DFT results

crystal, symmetry, functional, calculated E_g [eV]
Sr2Zn2TiN4, P21, r²SCAN, 1.94